DFT (LDA) gives the (0001) face of hcp Pb in P63/mmc, no. 194 (film 11.7 angstroms in thickness) a specific surface energy of 0.39 J/m^2. In the lab, Pb (fcc, Fm-3m) shows a mean surface energy of 0.61 J/m² (value for 0 K).